Simulation summary

At the LAK on r2SCAN geometries level, an O atom (bonded to 1 In and 2 Ga; 3.63 Å from the defect) at interstitial H (charge -1; as a hydroxyl; nearest metals In at 2.5 Å, In at 2.5 Å, In at 2.5 Å, Ga at 2.9 Å and Ga at 3.1 Å) in amorphous In-Ga-O with In:Ga = 1:2 (remark: such values missed their lab check; a learned potential made the glass; metals trap two of the electrons, and in HSE06 such forms are almost never as stable as charge +1; includes a lasting rearrangement of the glass) shows a ¹⁷O quadrupole coupling constant (C_Q) of -3.34 MHz.

At the optB88-vdW//rev-vdW-DF2 level, HCN* → CH* + N* on Si/Ti-terminated Ti5Si3(0001) (remark: the same calculation in rev-vdW-DF2 missed its lab check; the program warned about an electronic state) shows an energy barrier for the surface reaction from the adsorbed initial state of 1.51 eV and a saddle-point energy with respect to the gaseous reactant of -2.55 eV.

According to ωB97M-V//r2SCAN+rVV10, Ru(EtCp)2 adsorbed on hydroxylated wurtzite ZnO(0001), with 5.6 bridging OH per nm² (coverage 0.92 per nm², intact) (remark: not checked against measurements; the slab has an unscreened polarization field) has a binding energy to the surface (negative if bound) of -1.19 eV.

At the RPBE//rev-vdW-DF2 level, the conversion of one adsorbed N2H4 to 2 adsorbed NH2 species on the iridium (111) surface precovered by PF3 at an areal density of 2.9 per nm² (1.03 nm² cell) (remark: the barrier may be too low, as DFT didn't follow the whole path; any barrier to entering the layer is left out) shows a saddle-point energy with respect to the gaseous reactant of -0.44 eV.

According to LAK on r2SCAN geometries, an O atom (bonded to 2 Ga and 1 Zn; 2.56 Å from the defect) at interstitial H (charge -1; as H on metal; nearest metals Ga at 1.7 Å, Zn at 1.8 Å, Ga at 2.8 Å, Ga at 3.0 Å and Ga at 3.1 Å) in amorphous 1:4:1 indium-gallium-zinc oxide (remark: such values missed their lab check; a learned potential made the glass; usually not the lowest form at this charge; the sign means little, as η is near 1) has a ¹⁷O quadrupole coupling constant (C_Q) of 4.88 MHz.

According to r2SCAN+rVV10, the etch step *GaCl2 + Cl2(g) → *GaCl2-Cl + Cl (on 1 As), where Cl is shared with Ga (Cl2 splitting its Cl-Cl bond; once the site has reacted with 2 Cl2) on adsorbate-free GaAs(110) (1.35 nm² cell) (remark: not checked against measurements; a barrierless path may exist; a higher saddle may lie on the way; a lower path may exist; the molecule first splits at other atoms; the saddle covers only a later part of the step; the saddle covers only part of the step) has an activation energy of the reverse reaction of 0.15 eV.

According to rev-vdW-DF2, the splitting of surface-bound Si2Cl6 into surface-bound SiCl2SiCl3 and one chlorine adatom on the nickel/silicon-terminated (010) face of NiSi (b the shortest axis, c the longest) (remark: not checked against measurements) has a reaction energy relative to isolated adsorbed species, without coadsorbate interactions of -1.47 eV.

According to DD-r2SCAN + one-dimensional multiphonon theory with HSE06 coupling, a sulfur–gallium defect pair (S_Ge–Ga_Ge) in diamond-cubic Ge (net spin 1 μB at charge 0 and 0 μB at charge -1) (remark: it has rearranged away from the named sites; one vibration describes it poorly; such values missed their lab check badly, and real capture can be far faster) has a direct MPE electron capture cross section at 300 K (initial charge 0) of 1.1e-15 cm².

At the ωB97X-D3(BJ) level, the pre-reactive complex for gas-phase ligand exchange between TiH3I and AlH3 to form TiH4 and AlH2I (singlet) shows a scissile Ti–I bond distance of 2.53 angstrom, a Mayer bond index of the Ti-I bond that the reaction cleaves of 1.16, a scissile Al–H bond distance of 1.68 angstrom, a Mayer bond index of the Al-H bond that the reaction cleaves of 0.59, a d(Ti–H) for the bond formed by the reaction of 1.90 angstrom and a Mayer bond index of the Ti-H bond that the reaction creates of 0.38.

At the r2SCAN meta-GGA level, Ti on Al's site in wurtzite AlN (P63mc) (charge -1, 2 unpaired electrons) shows an interatomic separation r(Ti-N) for the 3 N atoms closest to Ti of 2.06 angstrom, a Ti–N bond-stretching stiffness for each of the 3 N atoms closest to Ti of 9.1 eV/Å², an interatomic distance r(Ti–N) to the 4th closest N atom of 2.22 angstrom and a bond-stretching force constant k between Ti and its 4th closest N atom of 4.4 eV/Å².

According to RPBE//rev-vdW-DF2, MoBr4(ads) → MoBr3(ads) + Br(ads) on Mo(110) at a B precoverage of 23.2 nm⁻² (1.12 nm² cell) (remark: the clean surface's value is doubtful; no saddle was found on the path) has a coverage-induced shift of the proposed path's energy maximum (vs. clean surface, gas-phase reference) of 4.39 eV.

At the DFT-LDA level, wurtzite ZnO doped with Al (12.5% of cation sites), charge-compensated by cation vacancies (6.25% of cation sites) (stress-free, one quasi-random Zn39Al6O48 cell, uniform polarization reversal through the layered hexagonal structure) (remark: not checked against measurements) shows a polarization switching barrier of 64.6 meV per formula unit and an energy difference between the reversed and initial states at fixed dopant positions of -4.0 meV per formula unit.

At the RPBE//rev-vdW-DF2 level, SiHCl3 adsorbed on the CH3-precovered Si-terminated TaSi2(10-12) surface (7.9 CH3/nm²) (1.53 nm² cell) (remark: the same calculation in rev-vdW-DF2 missed its lab check on clean surfaces; the surface itself rearranges; an adsorbed state may be short-lived; the layer has a lower arrangement that the search missed) shows a shift in adsorption energy vs. the clean surface (positive if weaker) of -0.09 eV.

According to r2SCAN + one-dimensional multiphonon theory with HSE06 coupling, a tin–carbon defect pair (Sn_Hf–C_O) in monoclinic HfO2 (on the O site with 3 Hf neighbours at a mean 2.08 Å, net spin 0 μB at charge +2 and 1 μB at charge +1, in a metastable form at charge +2) (remark: a lower electronic state was found; one charge is never the lowest (negative U); the host also self-traps holes; depends on where the coupling is taken; such values missed their lab check badly, and real capture can be far faster) has a σ_p (direct multiphonon, 300 K, q = +1) of 2.2e-21 cm².

According to r2SCAN+rVV10, the reaction Sn-O + H2 → Sn-H + H-O of one molecule with one Sn-O bond in amorphous phase of ZnSnO3 (at one 2.11 Å bond picked for a low transition state, with the attacked Sn bonded to 6 O, and the leaving O to 1 Zn and 2 Sn at angles of 116° and 133° to the bond) (remark: a learned potential made the glass) has a calculated zone-centre energy gap of the cell prior to the molecule's arrival of 1.22 eV.

At the binary-encounter-Bethe (BEB) theory on Hartree-Fock orbitals with an ωB97M-V threshold level, gaseous In(CF3) (name: (trifluoromethyl)indium) (remark: this method missed its lab check) shows a maximum total ionisation cross section by electron impact of 8.32 Å².

According to PBEsol on r2SCAN+rVV10 geometries, a polar o-phase (Pca21) Hf0.5Zr0.5O2 (101) film with 8 layers of metal ions and vacuum on both sides (polar axis c, Hf and Zr in alternate planes, with 3 × (O added as a peroxide) on each face per 37 Å² cell) (remark: not checked against measurements; includes the effect of the field from its faces' net charge) has a surface excess energy per unit area relative to the parent crystal and gaseous O2 at 0 K, averaged over both sides of 2.051 J/m² and a total energy referenced to the bulk monoclinic (P21/c) crystal and isolated O2 molecules at T = 0 K of 644.2 meV per cation.

At the r2SCAN+rVV10//rev-vdW-DF2 level, the decomposition HCOOH* → HCO* + OH* at 1.7 (Cp) nm⁻² precoverage on Rh(211) (1.78 nm² cell) (remark: the same calculation in rev-vdW-DF2 missed its lab check on clean surfaces' barriers; the search may have missed a lower arrangement of the layer; any barrier to entering the layer is left out; the slab's lower magnetic state isn't used) shows a saddle-point energy with respect to the gaseous reactant of -0.61 eV.

At the HSE06 hybrid DFT level, Zn_Hf defect near the interface between amorphous HfO2 and the amorphous InGaZn4O7 beneath it (1.0 Å into the amorphous HfO2 from interface 2, at a site bonded to 7 O) (remark: one site in one model; a metastable level; includes a wider rearrangement of the stack; involves a charge at which the stack's own anions bond to each other; this method missed its lab check) shows a +1/0 CTL referenced to the VBM of amorphous InGaZn4O7 of 1.36 eV, a (+1/0) charge transition level below the CBM of amorphous InGaZn4O7 of 1.12 eV, a +1/0 CTL referenced to the VBM of amorphous HfO2 of 1.35 eV and a (+1/0) charge transition level below the CBM of amorphous HfO2 of 4.21 eV.

At the PBEsol ΔSCF on HSE06 geometries level, an N atom (bonded to 3 Si at 1.75 to 1.77 Å; 2.2 Å from the defect's centre; 4.4 Å into the amorphous Si3N4 from the interface) at interstitial H (charge -1; 4.6 Å into the amorphous Si3N4 from the interface) in a stack of Si3N4/Si(001) interface (remark: atoms' shifts narrowly missed their lab check; one small model of the interface) shows an E_B(N 1s, with defect) − E_B(N 1s, same atom without defect) of -0.33 eV, a contribution of initial-state effects to the nitrogen 1s XPS shift compared with the same atom without the defect of -0.31 eV and a ΔE_B^final(N 1s), screening term only, vs. the same atom without the defect of -0.02 eV.

According to r2SCAN+rVV10 on r2SCAN geometries, an interstitial Co atom in a-SiOₓ (x = 1.5) (charge 0, mean over cells) (remark: not checked against measurements; the glass is a bond-switching model) has an E_m (10 Å, from lowest-energy site) of 1.75 eV.

At the r2SCAN meta-GGA level, a free-standing 0.47 nm diameter [100] nanowire of Ru2Al3 (I4/mmm, No. 139) (4 atoms per repeat, as Al2Ru2, 300 K, current along the wire) (remark: not checked against measurements; magnetic here, unlike the bulk, perhaps spuriously; functionals differ widely on its moments; another spin state competes) shows a ballistic conductance G_b of 2.92 G₀, a Sharvin conductance per unit area of 1.29 ×10¹⁵ S/m², a ballistic conductance per unit area relative to bulk of 2.64, a conductivity normalised by its bulk value at the same constant τ of 2.91 and a ratio of majority-spin to total ballistic conductance of 36 %.

According to optB86b-vdW on r2SCAN geometries, vacancy-mediated migration of indium in ZrC (Fm-3m, No. 225) (on C's site, paired with a vacancy of C) (remark: the same calculation in r2SCAN missed its lab check) has a Q at fixed vacancy concentration of 3.32 eV.

According to r2SCAN+rVV10, the reaction O-AlMe(OiPr)* + NH3 → O-AlMe(NH2)* + iPrOH (co-reactant's ligand exchange; following O-H* + AlMe2(OiPr) → O-AlMe(OiPr)* + CH4; the grafted Al is bonded to one O and one OH of the surface) on α-cristobalite SiO2(101) with 4.9 single silanols per nm² (1.63 nm² cell) has a TS bond length of the new Al-N bond of 1.91 angstrom, a H-O distance at the transition state (a bond that the reaction forms, shorter of two) of 1.02 Å, a H-O distance at the transition state (a bond that the reaction forms, longer of two) of 1.14 Å, a saddle-point distance R(N···H) of the bond broken in the reaction of 1.40 angstrom, a saddle-point distance R(O···H) of the bond broken in the reaction of 1.51 angstrom and a saddle-point distance R(Al···O) of the bond broken in the reaction of 1.85 angstrom.